DFT results

CCSD(T)//ωB97X-D3(BJ) gives the gas-phase dissociation Rh(OMe)3 → Rh(OMe)2 + OCH3 (remark: not checked against measurements) a bond strength (BDE, 0 K) of 2.38 eV.
RPBE//rev-vdW-DF2 predicts that the reaction Cu(CF$_3$C(O)CC(CF$_3$)O)* → Cu* + CF$_3$C(O)CC(CF$_3$)O* on Al-terminated θ-CuAl$_2$(001) (remark: this method puts whole depositions too far uphill; the surface itself rearranges) has a reaction energy at infinite separation of the adsorbed species of -0.19 eV.